Simulation summary

r²SCAN predicts that NbAs (space group I41md) has an average frequency weighted by the Nb partial VDOS of 202 1/cm and an average frequency weighted by the As partial VDOS of 208 1/cm.
r2SCAN+SOC gives BiAgSCl<sub>2</sub> (space group Cmcm) (remark: The undoped crystal's own electrons and holes change the coefficient by 10 μV/K or more up to 10¹⁹ per cm³ at 900 K, and the second set's often at heavier doping and lower temperature too. Those values hang on the gap, and on giving electrons and holes the same relaxation time. r2SCAN usually makes a gap too narrow. HSE06 gives these bands a gap of 1.55 eV) a Seebeck coefficient along a at zero doping and T = 600 K of -757 uV/K, a Seebeck coefficient along a at zero doping and T = 900 K of -535 uV/K, an undoped b-axis Seebeck coefficient at 600 K of 765 uV/K, an undoped b-axis Seebeck coefficient at 900 K of 529 uV/K, a thermopower S (undoped, c direction, 600 K) of 75 uV/K and a thermopower S (undoped, c direction, 900 K) of 168 uV/K.
r2SCAN+rVV10 predicts that CdZnTe2 (space group R3m) (at 300 K) has a phonon frequency at 50% of cumulative κ<sub>lat</sub> (grain size 100 nm) of 41 1/cm and a phonon frequency at 90% of cumulative κ<sub>lat</sub> (grain size 100 nm) of 91 1/cm.
r²SCAN predicts that LiMgAlF6 (space group P321) (at 600 K) has an ω at 50% κ<sub>ph</sub> accumulation of 80 1/cm and an ω at 90% κ<sub>ph</sub> accumulation of 212 1/cm.
r2SCAN+U and HSE06 predicts that the potassium iron oxide K<sub>3</sub>FeO<sub>3</sub> (space group C2/m) has an electronic dielectric constant of 2.86, an ε<sub>ion</sub> of 5.53, a refractive index n of 1.69, an optical birefringence of 0.145, an optical reflectivity at photon energies below E<sub>g</sub> of 0.066 and an electronic contribution to the polarizability of 11.4 Å³ per formula unit.
HSE06+SOC predicts that electrons in CaSb2Te4 (space group R-3m) has a Seebeck coefficient (1e+18 cm⁻³ doping, 900 K) of -244 uV/K, a Seebeck coefficient (1e+19 cm⁻³ doping, 900 K) of -296 uV/K and a Seebeck coefficient (1e+20 cm⁻³ doping, 900 K) of -153 uV/K.
r2SCAN+rVV10 predicts that SnCdCu<sub>2</sub>Te<sub>2</sub>S<sub>2</sub> (space group Fmm2) has an average frequency weighted by the Cu partial VDOS of 113 1/cm, an average frequency weighted by the Cd partial VDOS of 95 1/cm, an average frequency weighted by the Sn partial VDOS of 134 1/cm, an average frequency weighted by the Te partial VDOS of 117 1/cm and an average frequency weighted by the S partial VDOS of 241 1/cm.
r2SCAN+SOC gives holes in Sr2CdTeO6 (space group P21/c) a Seebeck coefficient (1e+18 cm⁻³ doping, 300 K) of 714 uV/K, a Seebeck coefficient (1e+19 cm⁻³ doping, 300 K) of 516 uV/K, a Seebeck coefficient (1e+20 cm⁻³ doping, 300 K) of 321 uV/K and a Seebeck coefficient (1e+21 cm⁻³ doping, 300 K) of 147 uV/K.